Computed values

At the rev-vdW-DF2 level, N(CH3)2 adsorbed on Si-terminated tetragonal MoSi2(112) precovered with 15.7 Si per nm² (1.65 nm² cell) (remark: this method missed its lab check on clean surfaces; the surface itself rearranges; the layer rearranges into a lower form than its reference; the search may have missed a lower arrangement of the layer; the layer is metastable; the clean surface's cell may differ in width) shows a weakening of adsorption relative to the clean surface (positive if weaker) of -0.35 eV. At the r²SCAN+rVV10//rev-vdW-DF2 level, atomic H adsorbed on Ru(0001) precovered with 1.3 PhEt per nm² (1.59 nm² cell, PhEt: ethylbenzene) (remark: the same calculation in rev-vdW-DF2 missed its lab check on clean surfaces; the clean surface's cell may differ in width) shows a weakening of adsorption relative to the clean surface (positive if weaker) of 0.03 eV. According to optB88-vdW//rev-vdW-DF2, Ir(MeCp)(cod) adsorbed on Ir(111) precovered with 5.6 NH per nm² (1.61 nm² cell, cod: 1,5-cyclooctadiene) (remark: the same calculation in rev-vdW-DF2 missed its lab check on clean surfaces; the layer has a lower arrangement that the search missed; the search may have missed a lower arrangement of the layer; it binds differently on the clean surface) has a weakening of adsorption relative to the clean surface (positive if weaker) of 0.06 eV. According to optB88-vdW//rev-vdW-DF2, Ni(iPr-dad)2 adsorbed on Ni/Si-terminated NiSi(111) precovered with 13.0 Si per nm² (1.54 nm² cell, iPr-dad: 1,4-diisopropyl-1,4-diazabutadiene) (remark: the same calculation in rev-vdW-DF2 missed its lab check on clean surfaces; the search may have missed a lower arrangement of the layer; it binds differently on the clean surface) has a weakening of adsorption relative to the clean surface (positive if weaker) of 0.56 eV. According to rev-vdW-DF2, CH2OH/Mo(110) with 1.7 preadsorbed C6H5C2H5 per nm² (1.75 nm² cell, PhEt: ethylbenzene) (remark: this method missed its lab check on clean surfaces; the search may have missed a lower arrangement of the layer; the clean surface's cell may differ in width) has a weakening of adsorption relative to the clean surface (positive if weaker) of 0.14 eV. At the rev-vdW-DF2 level, SiH3 adsorbed on Ni-terminated δ-Ni2Si(100) (axes b < a < c) precovered with 1.9 (EtCp) per nm² (1.57 nm² cell) (remark: this method missed its lab check on clean surfaces; the clean surface's cell may differ in width) shows a weakening of adsorption relative to the clean surface (positive if weaker) of 0.84 eV. At the rev-vdW-DF2 level, atomic H adsorbed on Al/Sc-terminated Al3Sc(111) precovered with 6.9 H per nm² (simulation cell of 2.03 nm² in the surface plane) (remark: this method missed its lab check on clean surfaces; the search may have missed a lower arrangement of the layer; the clean surface's cell may differ in width) shows a weakening of adsorption relative to the clean surface (positive if weaker) of 0.25 eV. At the rev-vdW-DF2 level, Al(CH3CH(CH2)CH3)3 adsorbed on Al/Ni-terminated NiAl(110) precovered with 7.3 CO per nm² (simulation cell of 1.64 nm² in the surface plane) (remark: this method missed its lab check on clean surfaces; it may split as it lands; an adsorbed state may be short-lived; it binds differently on the clean surface) shows a weakening of adsorption relative to the clean surface (positive if weaker) of 0.58 eV. According to RPBE//rev-vdW-DF2, Si3H8 on Si-precovered (8.8 nm⁻²), Si-terminated C54-TiSi2(111) (simulation cell of 1.36 nm² in the surface plane) (remark: the same calculation in rev-vdW-DF2 missed its lab check on clean surfaces; an adsorbed state may be short-lived; it may split as it lands; it binds differently on the clean surface) has a weakening of adsorption relative to the clean surface (positive if weaker) of -0.09 eV. At the optB88-vdW//rev-vdW-DF2 level, HCO adsorbed on the Rh(111) surface precovered with 7.9 × 10^14 O atoms/cm² (simulation cell of 1.01 nm² in the surface plane) (remark: the same calculation in rev-vdW-DF2 missed its lab check on clean surfaces; the layer rearranges into a higher form than its reference, and a lower one may exist; an adsorbed state may be short-lived; the search may have missed a lower arrangement of the layer) shows a weakening of adsorption relative to the clean surface (positive if weaker) of 0.91 eV. At the r²SCAN+rVV10//rev-vdW-DF2 level, atomic H adsorbed on Si-terminated CoSi2(111) precovered with 4.0 (Cp) per nm² (simulation cell of 1.49 nm² in the surface plane) (remark: the same calculation in rev-vdW-DF2 missed its lab check on clean surfaces; the clean surface's cell may differ in width) shows a weakening of adsorption relative to the clean surface (positive if weaker) of -0.07 eV. According to rev-vdW-DF2, AlCp adsorbed on Al-terminated θ-CuAl2(001) precovered with 10.9 Al per nm² (simulation cell of 1.46 nm² in the surface plane) (remark: this method missed its lab check on clean surfaces; it binds differently on the clean surface) has a weakening of adsorption relative to the clean surface (positive if weaker) of -0.42 eV. At the optB88-vdW//rev-vdW-DF2 level, CO adsorbed on Co/Si-terminated CoSi(100) precovered with 3.8 CO per nm² (simulation cell of 1.56 nm² in the surface plane) (remark: the same calculation in rev-vdW-DF2 missed its lab check on clean surfaces; the clean surface's cell may differ in width) shows a weakening of adsorption relative to the clean surface (positive if weaker) of 0.00 eV.